## Pb4S2SeTe (Pmm2), at 4 GPa
r2SCAN meta-GGA results
remark: doubtful: the k-points may have missed a band edge, or a crossing of bands
calculated E_gap: 0.27 eV